Within r2SCAN-D4 on a saddle from the learned potential OrbMol-v2, the vapor-phase addition of NH₃ to MoO₂(C5H7O2)2 to form Mo(NH₂O)(C5H7O2)2(OH) (acac: acetylacetonate) (remark: not checked against measurements; DFT didn't confirm this saddle) is found to have a transition-state electronic energy relative to the separated reactants (singlet path, step 2 of 2) of 285.4 kJ/mol.